Computed values

Crystal, Symmetry, Theory, Result
monoclinic Rb2KEuF6, P2_1/c, DFT-r2SCAN, μ_Eu 5.87 Bohr magnetons
monoclinic Tl3VCl7, Cm, r²SCAN+U+rVV10, μ_V 1.08 Bohr magnetons
Sr2MnPt3Sn4, P-4m2, DFT-r2SCAN, μ_Mn 4.02 Bohr magnetons
Fr2MgZn3F12, R-3m, DFT-r2SCAN, μ_Zn 0.23 Bohr magnetons
tetragonal Ti5B2Bi, I4/mcm, DFT-r2SCAN, μ_B -0.04 Bohr magnetons
monoclinic RbTc(PO4)2, C2/m, DFT-r2SCAN, μ_Tc 1.19 Bohr magnetons
orthorhombic CsCaPuF6, Imma, r²SCAN+U, μ_Pu 4.38 Bohr magnetons
rhombohedral CuFeO3, R-3, r²SCAN+U, μ_Cu -0.93 Bohr magnetons; μ_Fe 3.82 Bohr magnetons; μ_O -0.09 Bohr magnetons
Sc6ZnSn2, P-62m, DFT-r2SCAN, μ_Sn -0.06 Bohr magnetons
orthorhombic NpZr2F11, Ibam, r²SCAN+U, μ_Np 3.51 Bohr magnetons
monoclinic K3Cu2InF9, C2/m, DFT-r2SCAN, μ_Cu 0.42 Bohr magnetons
orthorhombic Sc6Co5Ni, Cmmm, DFT-r2SCAN, μ_Ni 0.45 Bohr magnetons
tetragonal Ta5W4Cr, P4/mmm, DFT-r2SCAN, μ_Cr 1.06 Bohr magnetons
orthorhombic Ti4NiGa3, Pmm2, DFT-r2SCAN, μ_Ni 0.29 Bohr magnetons
GdRuRhGe2, I-4m2, DFT-r2SCAN, μ_Gd 7.11 Bohr magnetons
CrNi6Sn, P4/mmm, DFT-r2SCAN, μ_Cr 2.36 Bohr magnetons
tetragonal Fe3B (triiron boride), P4_2/n, DFT-r2SCAN, μ_B -0.22 Bohr magnetons
monoclinic Ni2FeTe2, P2_1/m, DFT-r2SCAN, μ_Fe 2.94 Bohr magnetons
tetragonal FePd5Zn4, P4/mmm, DFT-r2SCAN, μ_Fe 3.39 Bohr magnetons
hexagonal TlCu(CO3)(OH), P6_3/m, r²SCAN+U+rVV10, μ_Cu 0.73 Bohr magnetons
orthorhombic TaMnFe, Imma, DFT-r2SCAN, μ_Ta -0.48 Bohr magnetons; μ_Mn 2.34 Bohr magnetons; μ_Fe 2.15 Bohr magnetons
orthorhombic Cs2Pa2S5, Cmce, r²SCAN+rVV10, μ_Pa 0.80 Bohr magnetons
tetragonal Zr2MnNi9, P4/mmm, DFT-r2SCAN, μ_Zr -0.05 Bohr magnetons; μ_Mn 3.72 Bohr magnetons
monoclinic Fr2WF7, C2/c, r²SCAN+U, μ_W 0.46 Bohr magnetons